First-principles data

At the r2SCAN+rVV10 level, a neutral tellurium monovacancy in InRh3Te2S3 [P212121] (in the tellurium-rich limit) shows a defect formation energy of 3.03 eV.
At the r²SCAN level, Hf9GeSi4 [I4/mcm] shows an energy of formation of -0.75 eV per atom.
According to r²SCAN, Sr3PtHfTiO9 [P21/c] has a volume of 12.6 Å³ per atom.
At the r2SCAN+U level, Ca2AgCu6Pt7O24 [P-1] (remark: the magnetic order is undecided) shows a largest atomic moment of 0.64 μB, a magnetisation of 0.08 T and a size of the spin polarisation at Fermi level of 72 %.
At the r2SCAN+rVV10 level, RbClO4 [Pnma] shows an energy of formation of -0.78 eV per atom. Experiment gives it a formation enthalpy of -435 kJ/mol (298 K).
At the r²SCAN level, SrRuO4 [P-6] shows a net moment of 0.00 μB per atom.
According to HSE06, BaYCuSe3 [P21/m] has a calculated least direct gap of 1.50 eV.
According to r²SCAN, NdMnTi2O6 [P42/nmc] (remark: 4f moments left out; the magnetic order is undecided) has a net moment of 0.10 μB per atom.